Compound  Symmetry  Functional  Remark  Calculated VBM–CBM gap [eV]
C12H28Br12Cu6N4Pb  R-3, no. 148  DFT-HSE06  -  3.73
C14H8F16I2N2  P-1, no. 2  DFT-HSE06  -  5.48
CaTa4N6  Cmcm, no. 63  DFT-HSE06  -  0.00
Ag3UCl8  C222, no. 21  DFT-HSE06  -  2.42
La3Mg3Pd2Au  P-62m, no. 189  DFT-r2SCAN  -  0.00
La3MoO7  P212121, no. 19  DFT-HSE06  -  1.99
Cs2RbHfOF5  I4mm, no. 107  DFT-HSE06  -  6.10
HgPSe2S  P-1, no. 2  DFT-HSE06  -  2.14
Mg4B6O12S  I-43m, no. 217  DFT-HSE06  -  7.29
CuZnBr3  C2/m, no. 12  DFT-HSE06  -  2.94
Fr2TlAgI6  Fm-3m, no. 225  DFT-HSE06  -  0.00
Ba2DyWO6  C2/m, no. 12  DFT-HSE06  4f levels left out  0.88
Cs3TlBi2  Ibam  r²SCAN+rVV10  -  0.37
Rb2PaO4  I4/mmm  DFT-HSE06  -  0.61
BaCeGeO5  C2/c  DFT-HSE06  -  4.20
Y2InBi  Cmcm, no. 63  r²SCAN+rVV10  -  0.00
La6IrO12  R-3, no. 148  DFT-HSE06  -  2.34
RhP3  Im-3  DFT-HSE06  -  0.00
Ce3EuO4Br4  P4mm  r²SCAN+rVV10  -  0.00
K2Cu(SO4)Cl2  Pnma, no. 62  r²SCAN+U  -  1.96
Ca3In2P4  Pnnm, no. 58  DFT-HSE06  -  1.48
MgMnInS4  Imma, no. 74  DFT-HSE06  -  0.00
K5Eu3Cl12  P-62m, no. 189  DFT-HSE06  -  0.00
Sr2NiTaO6  I4/m, no. 87  DFT-HSE06  -  1.46